Calculated properties

Co8RhRu [P3m1], -2% uniaxial strain along [11-20]
functional: GGA-PBE
mean transverse strain ε_trans: 0.562 %